First-principles data

## Na₂SiTeO₆ (R3)
r2SCAN+D3(BJ) results
remark: doubtful
harmonic average of the effective mass of holes over crystal directions: 5.514 m_e